PBE0 run on BiMgNa (P4/nmm) finished: computed bandgap = 1.36 eV
PET-OMAD-S (machine-learned potential) run on AlGaN2 (R3m) finished: GH = 69.12 GPa, E_Hill = 178.5 GPa, elastic stiffness c11 = 288.2 GPa, elastic stiffness c12 = 95.03 GPa, elastic stiffness c13 = 45.00 GPa, elastic stiffness c33 = 334.7 GPa
GW (G₀W₀@PBE) run on CsCaH3 (Pm-3m), +2% biaxial strain in the (111) plane finished: computed lowest direct bandgap = 5.358 eV
rVV10 run on Mo3S4Se2 (P-3m1) finished: lowest zone-center optical phonon frequency (negative if imaginary) = 19.18 cm-1